Simulation summary

| Crystal | Symmetry | System | Method | Result |
|---|---|---|---|---|
| Ti3NiGe2Si2 | Pm | Mo substituting for Ti (6-fold site), 1 in 12 | PBEsol | substitution energy 0.70 eV |
| Pt2ScSi2 | #129 | Sn_Si center (4-fold site), 1 in 16 | PBEsol | N(E) within ~0.4 eV of E_F 0.436 states/eV per atom |
| Cd5PbS2Se4 | #8 | neutral V_Cd center (site 2 of 5), 36-atom cell | DD-r2SCANH | calculated largest energy gap near the Fermi level 2.155 eV; calculated ε(lowest unoccupied) − ε(highest occupied) 2.155 eV |
| MnCo8 | I4/mmm | (001) surface, 6.9 Å film | vdW-DF2 | N(E) within ~0.2 eV of E_F 1.230 states/eV per atom; largest atomic spin magnetic moment 3.602 μB |